Computed values

GeSi5N8 in F-43m, No. 216 was studied in r2SCAN, where its lowest q = 0 optical phonon frequency ν_opt (minus sign if imaginary) equals 298.6 cm-1, its directionally averaged lattice thermal conductivity κL at room temperature equals 82.12 W m-1 K-1 and its lattice thermal conductivity (κxx + κyy + κzz)/3 at room temperature with one isotope per element equals 87.53 W m-1 K-1.
ZrPtS2Se2 in P-3m1 was studied in r2SCAN+D3(BJ), where its lowest q = 0 optical phonon frequency ν_opt (minus sign if imaginary) equals 27.98 cm-1.
Within HSE06, α-lithium boronitride (external pressure of 5 GPa) is found to have a lowest q = 0 optical phonon frequency ν_opt (minus sign if imaginary) of 94.79 cm-1.
Na3Ag2AuF6 in C2/m, No. 12 (+1.6% biaxial strain in (001), no Poisson relaxation) was studied in r2SCAN, where its lowest q = 0 optical phonon frequency ν_opt (minus sign if imaginary) equals 34.59 cm-1, its average high-frequency dielectric constant equals 3.123 and its orientationally averaged refractive index in the long-wavelength limit equals 1.767.
Ta3Nb3As3Sb2P in C2, No. 5 (-2.25% equibiaxial strain in (001)) was studied in PET-MAD-S 1.6+D3(BJ) (machine-learned potential), where its lowest q = 0 optical phonon frequency ν_opt (minus sign if imaginary) equals 84.74 cm-1.
BaNiO3 in P63mc (+2.4% uniaxial strain along [1-100], other dimensions held) was studied in r2SCAN, where its lowest q = 0 optical phonon frequency ν_opt (minus sign if imaginary) equals 21.00 cm-1, its average high-frequency dielectric constant equals 5.473 and its orientationally averaged refractive index in the long-wavelength limit equals 2.340.
ZrTa2Rh9 in P-3m1, No. 164 (under uniaxial strain of +2% in the [11-20] direction) was studied in PBEsol, where its lowest q = 0 optical phonon frequency ν_opt (minus sign if imaginary) equals 94.84 cm-1.
Sr4Mg2Sb3As in Cm, No. 8 was studied in r2SCAN, where its lowest q = 0 optical phonon frequency ν_opt (minus sign if imaginary) equals 58.29 cm-1, its average high-frequency dielectric constant equals 8.119 and its orientationally averaged refractive index in the long-wavelength limit equals 2.849.
titanium disulphide (TiS2) in P42/mnm, No. 136 was studied in HSE06, where its lowest q = 0 optical phonon frequency ν_opt (minus sign if imaginary) equals -74.30 cm-1.
Within SevenNet-0 (machine-learned potential), SrCa4Mg in P4/mmm is found to have a lowest q = 0 optical phonon frequency ν_opt (minus sign if imaginary) of 45.26 cm-1.
Within HSE06, ZnIn2SiP4 in I-42m is found to have a lowest q = 0 optical phonon frequency ν_opt (minus sign if imaginary) of 86.93 cm-1.
Sr2SnSe3 in P-3m1, No. 164 was studied in MACE-MPA-0 (machine-learned potential), where its lowest q = 0 optical phonon frequency ν_opt (minus sign if imaginary) equals 32.85 cm-1.
Within PET-OMAD-S (machine-learned potential), ZrZnAl2 in P4/mmm, No. 123 is found to have a lowest q = 0 optical phonon frequency ν_opt (minus sign if imaginary) of 134.0 cm-1.
Within SevenNet-0+D3(BJ) (machine-learned potential), Li4BaP2 in R-3m, No. 166 is found to have a lowest q = 0 optical phonon frequency ν_opt (minus sign if imaginary) of 81.73 cm-1.
Within PBEsol, HgAl2Se2 in R-3m, No. 166 (remark: doubtful: it relaxed to a cell whose proportions differ from the given one's by over 8%) is found to have a lowest q = 0 optical phonon frequency ν_opt (minus sign if imaginary) of 13.35 cm-1, an average high-frequency dielectric constant of 7.477 and an orientationally averaged refractive index in the long-wavelength limit of 2.734.
Within PBEsol, Zn2In3AlO8 in R-3m, No. 166 is found to have a lowest q = 0 optical phonon frequency ν_opt (minus sign if imaginary) of 77.03 cm-1, an average high-frequency dielectric constant of 4.452, a directionally averaged lattice thermal conductivity κL at room temperature of 12.29 W m-1 K-1, a 300 K lattice thermal conductivity (LTC) transverse to the c axis of 11.92 W m-1 K-1, a κph ∥ c at room temperature of 13.04 W m-1 K-1 and a lattice thermal conductivity (κxx + κyy + κzz)/3 at room temperature with one isotope per element of 12.38 W m-1 K-1.
In3GaP2As2 in Amm2 (+3.38% shear strain between [100] and [010]) was studied in PET-MAD-S 1.6 (machine-learned potential), where its lowest q = 0 optical phonon frequency ν_opt (minus sign if imaginary) equals 47.39 cm-1.
Within PBEsol, CrAl2 in P6/mmm, No. 191 is found to have a lowest q = 0 optical phonon frequency ν_opt (minus sign if imaginary) of -126.4 cm-1.
Within HSE06, TiRuFeGe in F-43m, No. 216 (under uniaxial strain of -1.5% in the [001] direction) is found to have a lowest q = 0 optical phonon frequency ν_opt (minus sign if imaginary) of 229.9 cm-1.
HgZn7Te8 in P3m1 was studied in Stillinger-Weber (force field), where its lowest q = 0 optical phonon frequency ν_opt (minus sign if imaginary) equals 18.86 cm-1.
cinnabar (mercury(II) sulfide) in P3221, No. 154 (under +2.25% shear between [0001] and [1-100]) was studied in SevenNet-l3i5+D3(BJ) (machine-learned potential), where its lowest q = 0 optical phonon frequency ν_opt (minus sign if imaginary) equals 34.71 cm-1.
Within PBEsol, MgTiRuIr in F-43m (+2% biaxial strain in the (111) plane) is found to have a lowest q = 0 optical phonon frequency ν_opt (minus sign if imaginary) of 149.9 cm-1.
Within PBEsol, Ba2ZrTiO6 in Fm-3m is found to have a lowest q = 0 optical phonon frequency ν_opt (minus sign if imaginary) of 109.5 cm-1, an average high-frequency dielectric constant of 5.670, an orientationally averaged refractive index in the long-wavelength limit of 2.381 and a birefringence Δn (ne − no) of 0.000.
Li3Y6Al2In in Immm, No. 71 was studied in PET-OMat-S (machine-learned potential), where its lowest q = 0 optical phonon frequency ν_opt (minus sign if imaginary) equals 60.68 cm-1.